Calculated properties

LaYRu2Ge2Si4 (Amm2)
functional: rev-vdW-DF2
remark: doubtful: it includes the strain energy of another functional's geometry
energy of mixing from LaRuGeSi2 and YRuGeSi2 in the I4mm structure: 2.735 meV/atom